{"compound": "CuAlBr4", "space_group": "P-42c, tetragonal", "system": "Br interstitial (Br_i)", "method": "HSE06", "(-1/0) acceptor level above the valence band [eV]": 1.39, "(-1/0) acceptor level below the conduction band [eV]": 2.59}
{"compound": "zircon-type HfSiO4", "system": "P dopant on a Si site next to a P dopant on a Si site (PSi–PSi)", "method": "HSE06", "(0/+2) transition level above the valence band [eV]": 5.46, "(0/+2) transition level below the conduction band [eV]": 1.78, "(-2/0) transition level above the valence band [eV]": 6.03, "(-2/0) transition level below the conduction band [eV]": 1.21}